HSE06 hybrid DFT gives interstitial O next to interstitial O in monoclinic HfO2 (P21/c) (charge +1, spin 1/2, about C1 symmetry, nucleus: Hf with 8 O at 2.08 to 2.26 Å, 2.21 Å from the atom with the most spin) (remark: the isotropic part lacks core polarization) an isotropic component of the ¹⁷⁷Hf hyperfine tensor of -14.4 MHz and a ¹⁷⁷Hf dipolar HFC A_dip (A∥ = A_iso + 2A_dip) of -0.50 MHz. ωB97M-V//ωB97X-D3(BJ) predicts that the gas-phase dissociative electron attachment e⁻ + WOCl4(PMe3) → WOCl3(PMe3) + Cl⁻ (remark: not checked against measurements) has a thermodynamic energy threshold E_thr at 0 K of -1.53 eV. r²SCAN+rVV10 predicts that HfO₂:Al,P (6.25 and 6.25 cat%, respectively) in the monoclinic P21/c phase (stress-free, one quasi-random Hf28Al2P2O64 cell) (remark: not checked against measurements) has a short lattice constant of the pseudocubic cell of 5.103 angstrom, a length of the middle pseudocubic axis of 5.132 angstrom and a longest edge of the pseudocubic cell of 5.306 angstrom. HSE06 on r²SCAN geometries gives an O atom (neighbours In at 2.10 Å (which has 6 O), Zn at 2.17 Å (5 O), In at 2.29 Å (5 O), In at 2.35 Å (4 O); 2.88 Å from the defect) at an O vacancy (charge +1; the missing O was bonded to 2 In and 2 Zn; nearest metals In at 2.3 Å, In at 2.3 Å, Zn at 2.7 Å, Zn at 3.1 Å and In at 3.7 Å) in amorphous indium gallium zinc oxide with an atomic ratio of In:Ga:Zn = 2:1:2 (remark: a learned potential made the glass; it may ionize in a larger cell; this form is never the stable one in HSE06) a s-channel spin population in the atom's projector augmented-wave sphere of 0.010 electrons and a p-orbital spin population in the atom's PAW sphere of 0.041 electrons. r²SCAN+rVV10 gives Cr-doped, O-deficient tetragonal Hf₀.₅Zr₀.₅O₂ (P42/nmc) with Cr on 12.5% of cation sites and compensating vacancies on 3.12% of O sites (stress-free, one quasi-random Hf14Zr14Cr4O62 cell) (remark: the tetragonal cell is distorted, and is tetragonal only on average) an effective coordination number around Cr of 5.6, an average bond length of Cr of 1.995 angstrom, an effective coordination number around Hf of 6.6, an average bond length of Hf of 2.130 angstrom, an effective coordination number around Zr of 6.7 and an average bond length of Zr of 2.145 angstrom. binary-encounter-Bethe (BEB) theory on Hartree-Fock orbitals with an ωB97M-V threshold predicts that gaseous ZrF(NMe2) (name: (dimethylamido)fluorozirconium) (remark: not checked against measurements; Hartree-Fock's electronic state may differ from DFT's; a ground state's spin is unsure) has a total electron ionization cross section at 8 eV of 0.581 Å², a total electron ionization cross section at 10 eV of 1.34 Å², a total electron ionization cross section at 12 eV of 2.20 Å², a total electron ionization cross section at 15 eV of 3.41 Å², a total electron ionization cross section at 20 eV of 5.90 Å² and a total electron ionization cross section at 30 eV of 9.59 Å². r²SCAN+rVV10//rev-vdW-DF2 gives the reaction Al(N(CH3)2)(iPr-amd)* → Al(N(CH3)2)* + iPr-amd* on Al/Ni-terminated NiAl(110) (iPr-amd: N,N'-diisopropylacetamidinate) (remark: the same calculation in rev-vdW-DF2 missed its lab check; the saddle has no imaginary mode on a rigid slab; DFT didn't follow the whole path) a forward barrier Ea,fwd, referenced to the adsorbed reactant of 1.53 eV. r²SCAN on HSE06 geometries gives substitutional F on the C site complexed with a Si vacancy in 4H-CSi (P6₃mc, no. 186) (4H polytype, charge 0, spin 1/2, on the hexagonal site of C and the quasi-cubic site of Si, about C1 symmetry, nucleus: Si with 4 C at 1.83 to 1.90 Å, 1.83 Å from the atom with the most spin, the 2nd highest in isotropic coupling's size of 3 such) (remark: the isotropic part lacks core polarization) a ²⁹Si a_iso of 27.5 MHz and an A_dip(²⁹Si) (A∥ = A_iso + 2A_dip) of 0.44 MHz. transition-state theory on RPBE with PBEsol's prefactor predicts that a lone Ru adatom at an A step (square microfacet) of Ru(0001), with Bi at every third step-edge site (remark: the same calculation in r2SCAN+rVV10 missed its lab check on barriers; the adatom is metastable, as it's lower once it enters or rearranges the surface; functionals disagree on its spin; the added element's arrangement is assumed) has a periphery-diffusion hopping rate per path along the foot of the step at 25 °C of 3.2e-13 s⁻¹, a periphery-diffusion hopping rate per path along the foot of the step at 100 °C of 3.8e-08 s⁻¹, a periphery-diffusion hopping rate per path along the foot of the step at 250 °C of 0.024 s⁻¹ and a periphery-diffusion hopping rate per path along the foot of the step at 400 °C of 39 s⁻¹. PBEsol on rescaled r²SCAN geometries predicts that a free-standing 3 nm thick (110) film of Ir (Fm-3m) (22 atomic layers, 300 K, current along [001]) (remark: not checked against measurements) has a width-normalized ballistic conductance of 50.3 G₀/nm, a conductance per unit cross-section in the ballistic limit of 1.31 ×10¹⁵ S/m², a bulk-normalized ballistic conductance per area of 0.635 and a conductivity relative to bulk at the same constant relaxation time of 0.399. PBE0-D3(BJ)//ωB97X-D3(BJ) gives the reaction TiF₃(NH₂)(g) → TiF₃(g) + NH₂(g) (remark: not checked against measurements) a BDE(0 K) of 3.45 eV. PBEsol + Kubo-Greenwood gives randomly placed Zr vacancies in Al₃Zr (I4/mmm, no. 139) (D023 structure, 12.0 per 100 lattice sites, or 48% of the Zr sites, atoms at rest, averaged over directions) (remark: not checked against measurements; a cell changed shape, which a film might not allow) an electrical resistivity in the T → 0 limit of 140 micro-ohm cm and a residual resistivity per unit defect concentration of 12 μΩ cm per % of sites. r²SCAN + defect scattering theory predicts that off-center Cl on Au's site in AlAu (P2₁/m, no. 11) (the 2e Au site whose nearest neighbor is Al at 2.59 Å, cell with β = 92°) (remark: not checked against measurements) has a direction-averaged residual resistivity per atomic percent in the dilute limit of 22.4 μΩ cm per at.%, an a-axis residual resistivity per atomic percent in the dilute limit of 28.6 μΩ cm per at.%, a residual resistivity increase per at.% of defects along [010], dilute limit of 24.1 μΩ cm per at.% and a specific residual resistivity along the c axis (dilute limit) of 14.5 μΩ cm per at.%. ωB97X-D3(BJ) predicts that gaseous MoF3 (name: molybdenum trifluoride) has a ZPE of 0.158 eV. LAK on r²SCAN geometries predicts that an O atom (bonded to 2 In and 2 Zn at 2.02 to 2.19 Å) in low-density a-InGaZnO₄ model with ρ = 5.53 g·cm⁻³ (defect-free, quenched sample 7) (remark: such values missed their lab check; a learned potential made the glass) has a ¹⁷O quadrupole coupling C_Q (eQV_zz/h) of 1.49 MHz. RPBE on rescaled r²SCAN geometries predicts that a free-standing 1.87 nm thick (110) film of Ta (Im3̄m, no. 229) (8 atomic layers, 300 K, current along [001]) (remark: not checked against measurements) has a G_ball/W (ΔEF = -0.2 eV) of 41.6 G₀/nm, a G_ball/W (ΔEF = -0.1 eV) of 41.1 G₀/nm, a G_ball/W (ΔEF = +0.1 eV) of 37.3 G₀/nm and a G_ball/W (ΔEF = +0.2 eV) of 34.3 G₀/nm. r²SCAN+rVV10 predicts that the reaction Si-Si + HF → Si-F + H-Si of one molecule with one Si-Si bond in a-Si:H (10% H, H₁₂Si₁₀₈ cell) (at one 2.36 Å bond picked as typical, with the attacked Si bonded to 4 Si, and the leaving Si to 4 Si at angles of 88°, 102° and 111° to the bond, with the molecule beside it, before it reacts) (remark: a learned potential made the glass) has a distance between the attacked and leaving Si atoms of 2.36 angstrom, a distance between the attacked Si and the F of the molecule of 3.06 angstrom, a distance of the transferred hydrogen atom from the molecule's fluorine atom of 0.98 angstrom and a d(Si_leaving–H_transferred) of 3.35 angstrom. r²SCAN-D4//ωB97X-D3(BJ) gives the gas-phase dissociative electron attachment e⁻ + Zn(OEt) → Zn + OEt⁻ (remark: not checked against measurements) a thermodynamic energy threshold E_thr at 0 K of -0.27 eV. r²SCAN on HSE06 geometries gives C on Al's site next to interstitial H in alpha-Al2O3 (R-3c) (charge +1, spin 1/2, about C1 symmetry, nucleus: O with 1 C at 1.39 Å and 3 Al at 1.95 to 2.22 Å, 1.39 Å from the atom with the most spin) (remark: this charge is never the stable one; in a test radical the isotropic part was over 25% off the all-electron value) a ¹⁷O hyperfine coupling (Axx + Ayy + Azz)/3 of -21.5 MHz and an axial component of the ¹⁷O hyperfine tensor, (A∥ − A_iso)/2 of -14.1 MHz. r2SCAN meta-GGA predicts that one excess Ru atom in organosilicate low-k dielectric (SiCOH) with 1/4 of bridges as CH₂ (charge +2, Fermi level at mid-gap, mean over cells' lowest sites) (remark: not checked against measurements; the glass is a bond-switching model) has a solution energy relative to bulk Ru of 7.59 eV and a solution energy relative to a free Ru atom of 1.32 eV. LDA on r²SCAN+rVV10 geometries predicts that a (101̄0) slab in vacuum with 6 cation layers cleaved from bulk wurtzite ZnO (space group P6_3mc) (2×1 cell, with 1 H2O taken up on each face per 34 Å² cell) (remark: not checked against measurements) has an energy relative to bulk wurtzite (P63mc) and isolated H₂O at 0 K of 71.6 meV per cation. r²SCAN+rVV10 predicts that a vacuum-separated ZrO₂ (101) slab containing 8 cation planes and constructed from the non-centrosymmetric orthorhombic structure (space group Pca2_1) (polar axis c, 1×2 cell, with 1 × (OH⁻ added on the positive face and H⁺ added on the negative face) per 74 Å² cell) (remark: not checked against measurements) has an expansion (+) or contraction (−) of the 1–2 cation layer spacing relative to bulk (numbering starts at the face the polarization points toward) of -16.0 %, an expansion (+) or contraction (−) of the 2–3 cation layer spacing relative to bulk (numbering starts at the face the polarization points toward) of 7.0 %, an expansion (+) or contraction (−) of the 3–4 cation layer spacing relative to bulk (numbering starts at the face the polarization points toward) of -0.3 %, an expansion (+) or contraction (−) of the 4–5 cation layer spacing relative to bulk (numbering starts at the face the polarization points toward) of 0.5 %, an expansion (+) or contraction (−) of the 5–6 cation layer spacing relative to bulk (numbering starts at the face the polarization points toward) of -0.1 % and an expansion (+) or contraction (−) of the 6–7 cation layer spacing relative to bulk (numbering starts at the face the polarization points toward) of 5.9 %. transition-state theory on optB88-vdW//r²SCAN+rVV10 predicts that the reaction SiH2(NEt2)2 → SiH(NEt2)2* + H* (SiH2(NEt2)2 = bis(diethylamino)silane) on bare Cu(111) (1.48 nm² cell, gas at 10 Pa) (remark: r2SCAN+rVV10 missed its lab check on sticking probabilities) has an Arrhenius parameter Ea for the rate constant from the adsorbed state at 250 °C of 0.08 eV, a common logarithm of the forward reaction rate coefficient (per second, from the adsorbed state) at 250 °C of 12.6, a log10 of the back-reaction rate constant in s⁻¹ at 250 °C of 9.5 and a log10 of the fraction of impinging molecules that react at 250 °C of 0.0. LAK on r²SCAN geometries gives an O atom (bonded to 1 In and 3 Zn; 3.14 Å from the defect) at interstitial H (charge -1; as H on metal; nearest metals In at 1.8 Å, In at 2.0 Å, Zn at 3.0 Å, Zn at 3.0 Å and Zn at 3.2 Å) in amorphous indium gallium zinc oxide with an atomic ratio of In:Ga:Zn = 1:1:4 (remark: such values missed their lab check; a learned potential made the glass; usually not the lowest form at this charge; includes a lasting rearrangement of the glass) a ¹⁷O quadrupole coupling C_Q (eQV_zz/h) of 1.70 MHz.